formula  symmetry  case  method  remark  substitution energy [eV]
SnSSe  F-43m, cubic  chlorine dopant on a sulfur site, on 1 of 16 sublattice sites  r²SCAN+D3(BJ)+SOC  doubtful: it includes the strain energy of another functional's geometry  -0.69
zirconium iron nitride (Zr3FeN)  Cmcm, orthorhombic  cobalt dopant on an iron site, on 1 of 6 sublattice sites  DFT-HSE06  doubtful: it includes the strain energy of another functional's geometry  -4.01